Computed values

Crystal & System & Method & Remark & Thermochemical threshold energy at 0 K [eV] \\
\hline
gas-phase ion-pair formation e⁻ + CoMe(CO)3 → Co(CO)3⁺ + CH3⁻ + e⁻ & - & ωB97M-V//ωB97X-D3(BJ) & not checked against measurements; far from the other functionals; a ground state's spin is unsure & 8.41 \\
the gas-phase ion-pair formation e⁻ + Nb(NMe2)5 → Nb(NMe2)4⁺ + NMe2⁻ + e⁻ & - & ωB97M-V//ωB97X-D3(BJ) & not checked against measurements & 6.59 \\
the gas-phase dissociative ionization e⁻ + TaOI → TaI⁺ + O + 2 e⁻ & - & r2SCAN-D4//ωB97X-D3(BJ) & not checked against measurements; a ground state's spin is unsure & 15.37 \\
gas-phase ion-pair formation e⁻ + SnMe3I → SnMe2I⁺ + CH3⁻ + e⁻ & - & CCSD(T)//ωB97X-D3(BJ) & not checked against measurements & 9.68 \\
gas-phase dissociative ionization e⁻ + TaEtCl4 → TaCl4 + C2H5⁺ + 2 e⁻ & - & PBE0-D3(BJ)//ωB97X-D3(BJ) & not checked against measurements & 10.34 \\
dissociative attachment of a free electron to CH3I (gas phase, products CH2I⁻ and H) & - & B2GP-PLYP-D3(BJ)//ωB97X-D3(BJ) & not checked against measurements & 3.19 \\
gas-phase electron-impact dissociative ionization CFClBr + e⁻ → Cl⁺ + CFBr + 2e⁻ & - & ωB97M-V//ωB97X-D3(BJ) & not checked against measurements & 15.54 \\
the gas-phase ion-pair formation e⁻ + SiCl(NMe2) → Si(NMe2)⁺ + Cl⁻ + e⁻ & - & ωB97M-V//ωB97X-D3(BJ) & not checked against measurements & 7.26 \\
gas-phase DI channel e⁻ + SO2Cl2 → 2e⁻ + SOCl2⁺ + O & - & CCSD(T)//ωB97X-D3(BJ) & not checked against measurements & 14.76 \\
the gas-phase dissociative ionization e⁻ + WO2(NMe2) → WO(NMe2)⁺ + O + 2 e⁻ & - & CCSD(T)//ωB97X-D3(BJ) & not checked against measurements; a ground state's spin is unsure & 14.66 \\
dissociative attachment of a free electron to HOCH2CH2OH (gas phase, products HOCH2CH2O⁻ and H) & parent molecule: ethylene glycol & ωB97M-V//ωB97X-D3(BJ) & not checked against measurements & 2.21 \\
gas-phase dissociative electron attachment e⁻ + SiMe2(NHSiMe3) → SiMe(NHSiMe3) + CH3⁻ & - & CCSD(T)//ωB97X-D3(BJ) & not checked against measurements & 2.04 \\